{"compound": "low-density a-InGaZnO₄ (ρ = 5.24 g/cm³)", "system": "O vacancy holding one H (charge 0; as H on metal; the missing O was bonded to 1 In and 2 Zn; nearest metals Zn at 1.9 Å, In at 2.4 Å, Zn at 2.9 Å, Ga at 3.1 Å and Ga at 3.4 Å)", "method": "LAK on r²SCAN geometries", "remark": "not checked against measurements; a learned potential made the glass; the structure isn't a minimum in HSE06; this form is never the stable one in HSE06", "RMS field spread σB of the whole In, Ga and H EPR hyperfine pattern about its center of gravity [mT]": 47.9, "rms EPR linewidth ΔB_rms (whole pattern, In, Ga and H hyperfine structure, top-contributing nucleus left out) [mT]": 33.5, "spin delocalization (participation ratio, fraction of the ~170-atom cell)": 0.043}